Computed values

## MgMo₂O₇ (R3̄, rhombohedral)
derived from AFQMC on cohesion (with the RPA's size correction) results
correlation contribution to the cohesive energy: 2.96 eV per atom

## RaBiO₃ (I4/m, tetragonal)
derived from AFQMC on cohesion (with the RPA's size correction) results
correlation contribution to the cohesive energy: 2.49 eV per atom

## kesterite Cu₂ZnGeS₄
derived from AFQMC on cohesion (with the RPA's size correction) results
correlation contribution to the cohesive energy: 1.75 eV per atom

## Ag2CuAsS4 (I-42m)
derived from AFQMC on cohesion (with the RPA's size correction) results
correlation contribution to the cohesive energy: 1.87 eV per atom

## Zn₃PoO₆ (R3, rhombohedral)
derived from AFQMC on cohesion (with the RPA's size correction) results
correlation contribution to the cohesive energy: 2.00 eV per atom